{"compound": "LaNi2Zn", "space_group": "R-3m, No. 166", "method": "PBE", "density [g/cm³]": 8.02, "energy above competing phases [meV/atom]": 21, "cohesive energy [eV/atom]": 4.06, "states at Fermi level [per eV per atom]": 0.57}
{"compound": "CsZnGaF6", "space_group": "Imma, No. 74", "method": "PBE", "density [g/cm³]": 4.36, "cohesive energy [eV/atom]": 3.89}
{"compound": "KAgFe2Te4", "space_group": "P2", "method": "r2SCAN", "density [g/cm³]": 4.81, "energy above competing phases [meV/atom]": 44, "cohesive energy [eV/atom]": 3.09}
{"compound": "Hg4F9", "space_group": "R-3m, No. 166", "method": "r2SCAN", "density [g/cm³]": 8.94, "energy above competing phases [meV/atom]": 62, "cohesive energy [eV/atom]": 2.20}
{"compound": "RbAc2GaS5", "space_group": "I4/mcm", "method": "r2SCAN", "density [g/cm³]": 5.32, "energy above competing phases [meV/atom]": 30, "cohesive energy [eV/atom]": 4.76}
{"compound": "Li2V5O13", "space_group": "P1, No. 1", "method": "r²SCAN+U", "density [g/cm³]": 2.90, "energy above competing phases [meV/atom]": 73}
{"compound": "Cs2V2HBr5", "space_group": "Amm2, No. 38", "method": "r²SCAN+U", "density [g/cm³]": 4.13, "energy above competing phases [meV/atom]": 31}
{"compound": "Eu3Ni13B2", "space_group": "P6/mmm, No. 191", "method": "r2SCAN", "density [g/cm³]": 8.86, "energy above competing phases [meV/atom]": 3, "cohesive energy [eV/atom]": 4.65, "states at Fermi level [per eV per atom]": 1.09}